According to BLYP, BiTaO4 (Pnna) has a heat of formation of -2.33 eV per atom.
At the r²SCAN+D3 level, Magnéli phase W$_{10}$O$_{29}$ shows a heat of formation of -2.30 eV per atom. Experiment gives it a formation enthalpy of -16200 kJ/mol for W20O58 (monoclinic).